DFT-r2SCAN run on monoclinic CaOF (space group C2/m) (remark: doubtful) finished: directionally averaged hole effective mass (harmonic mean) = 7.779 m_e
DFT-HSE06 run on Sn2PbSi5 (space group Cm) finished: directionally averaged hole effective mass (harmonic mean) = 0.111 m_e, ΔH_mix relative to Sn3Si5 (Cm) and Pb3Si5 (Cm) = 3.316 meV atom⁻¹
DFT-PBEsol run on orthorhombic Cd2AlNO2 (space group Cmc21) (remark: doubtful) finished: directionally averaged hole effective mass (harmonic mean) = 2.276 m_e
DFT-PBEsol run on trigonal NaInSnF6 (space group P312) finished: directionally averaged hole effective mass (harmonic mean) = 1.367 m_e, Hill shear modulus = 7.91 GPa, Hill-averaged Young's modulus = 21.27 GPa, elastic stiffness c11 = 41.99 GPa, elastic stiffness c12 = 26.14 GPa
DFT-PBEsol run on monoclinic Cs2Rb2I3Br (space group Cm) finished: directionally averaged hole effective mass (harmonic mean) = 1.097 m_e, Hill shear modulus = 4.82 GPa, Hill-averaged Young's modulus = 12.57 GPa, highest Γ-point phonon frequency of the simulation cell = 82.33 1/cm, ΔH_mix relative to CsRbBr2 (P-6m2) and CsRbI2 (P-6m2) = 5.095 meV atom⁻¹, ν_H = 0.304
DFT-r2SCAN run on orthorhombic Mg2MoO5 (space group Cmcm) finished: directionally averaged hole effective mass (harmonic mean) = 1.769 m_e
DFT-PBEsol run on rhombohedral CsOsF6 (space group R-3m) (remark: doubtful) finished: directionally averaged hole effective mass (harmonic mean) = 9.200 m_e
DFT-PBEsol run on LiNb3O8 (space group C2/c) finished: directionally averaged hole effective mass (harmonic mean) = 1.920 m_e, Hill shear modulus = 56.24 GPa, Hill-averaged Young's modulus = 142.8 GPa, ν_H = 0.269, longitudinal wave speed c_L in a polycrystal = 5.957 km/s
WC run on monoclinic MgZnGeSe2S2 (space group C2) finished: directionally averaged hole effective mass (harmonic mean) = 0.363 m_e, ΔH_mix relative to MgZnGeS4 (I-4) and MgZnGeSe4 (I-4) = 5.107 meV atom⁻¹
DFT-PBEsol run on LiAgS (space group F-43m) finished: directionally averaged hole effective mass (harmonic mean) = 0.252 m_e, Hill shear modulus = 22.66 GPa, Hill-averaged Young's modulus = 60.59 GPa, elastic stiffness c11 = 89.77 GPa, elastic stiffness c12 = 47.87 GPa
DFT-PBEsol run on monoclinic In2AlGa2P4As (space group Cm) finished: directionally averaged hole effective mass (harmonic mean) = 0.331 m_e, Hill shear modulus = 40.29 GPa, Hill-averaged Young's modulus = 102.3 GPa, highest Γ-point phonon frequency of the simulation cell = 421.3 1/cm, ΔH_mix relative to In2Al3P4As (Imm2) and In2Ga3P4As (Imm2) = -0.930 meV atom⁻¹, ν_H = 0.270
DFT-r2SCAN run on cubic Rb2HgSe (space group Fm-3m) finished: directionally averaged hole effective mass (harmonic mean) = 0.821 m_e